{"compound": "Ge4S3Se", "space_group": "R-3m", "method": "PBEsol", "unit-cell edge length a [Å]": 3.816, "lattice parameter c [Å]": 37.33, "crystallographic density Dx [g/cm^3]": 4.927, "average nearest-neighbor distance ⟨dNN⟩ [Å]": 2.687}